Simulation summary

When gaseous Si(OMe)3(OtBu) (name: (tert-butoxy)trimethoxysilane) is calculated with ωB97M-V//ωB97X-D3(BJ), the O 2p share of the orbital emptied by vertical ionization is 66 %, the C 2p share of the orbital emptied by vertical ionization is 24 %, the H 1s share of the orbital emptied by vertical ionization is 6 % and the root-mean-square radius of the orbital emptied by vertical ionization is 1.9 Å.

We ran ωB97M-V//ωB97X-D3(BJ) on gaseous tBuCHO (name: 2,2-dimethylpropanal) and found that its O 2p share of the orbital emptied by vertical ionization is 63 %, its C 2p share of the orbital emptied by vertical ionization is 21 %, its H 1s share of the orbital emptied by vertical ionization is 14 % and its root-mean-square radius of the orbital emptied by vertical ionization is 1.6 Å.

When gaseous MnO(OH) (name: hydroxooxomanganese) is calculated with ωB97M-V//ωB97X-D3(BJ) (remark: spin-contaminated), the O 2p share of the orbital emptied by vertical ionization is 88 %, the Mn 3d share of the orbital emptied by vertical ionization is 10 % and the root-mean-square radius of the orbital emptied by vertical ionization is 1.2 Å.

When gaseous InO(OH) (name: hydroxooxoindium) is calculated with ωB97M-V//ωB97X-D3(BJ), the O 2p share of the orbital emptied by vertical ionization is 91 %, the In 5p share of the orbital emptied by vertical ionization is 7 % and the root-mean-square radius of the orbital emptied by vertical ionization is 1.1 Å.